Calculated properties

[DFT-LDA] monoclinic InGa5Se6 (Cm, monoclinic), 2D slab, 1 monolayer (remark: doubtful): ionization potential (IP) = 5.85 eV
[GGA-PBEsol] BiF3 (Pnma), (010) surface, 10.8 Å film: ionization potential (IP) = 8.30 eV
[HSE06@PBE] rhombohedral BiSbTe3 (R3m, rhombohedral), 2D slab, 2 monolayers (remark: doubtful): ionization potential (IP) = 4.91 eV
[optB88-vdW] ordered HfSe0.5S1.5, 2D slab (remark: doubtful): ionization potential (IP) = 6.28 eV
[GGA-PBEsol] monoclinic GeHfO4(0 1 0) slab (P2_1/m, monoclinic), 5.8 Å slab: ionization potential (IP) = 7.71 eV
[HSE] CdI2-type hafnium disulfide, 2D slab, 3 monolayers: ionization potential (IP) = 6.95 eV
[PBE+D3(BJ)] theta-Al2O3 (C2/m), (110) surface, 11.4 Å film: ionization potential (IP) = 6.35 eV
[GGA-PBE] bismuth oxybromide, Pb at the Bi position in a sheet, substituted fraction x = 1/8 (remark: doubtful): ionization potential (IP) = 7.09 eV
[DFT-LDA] Ga3P2As (Imm2), (010) surface, 17.5 Å film: ionization potential (IP) = 5.30 eV
[PBE+D3(BJ)] monoclinic ZrSSe (C2/m, monoclinic), 2D slab, 2 monolayers: ionization potential (IP) = 5.74 eV
[DFT-LDA] wurtzite indium antimonide(11-20) slab, 9.4 Å slab: ionization potential (IP) = 4.88 eV [measured: InSb (F-43m): ionisation energy = 4.8 eV (sum of gap and electron affinity)]
[GGA-PBE] trigonal MgCdZn2O4(11-20) slab (P3m1, trigonal), 5.0 Å slab: ionization potential (IP) = 5.80 eV
[GGA-PBE] cubic barium yttrium tantalate(1 1 0) slab (Fm-3m, cubic), 12.0 Å slab: ionization potential (IP) = 5.20 eV
[GGA-PBE] Na2TaNbO6 (R-3), (11-20) surface, 8.3 Å film: ionization potential (IP) = 6.40 eV
[GGA-PBEsol] rhombohedral PbMgSSe(11-20) slab (R3m, rhombohedral), 4.0 Å slab: ionization potential (IP) = 5.33 eV
[GGA-PBE] SnGeSTe (R3m), (11-20) surface, 6.2 Å film: ionization potential (IP) = 4.46 eV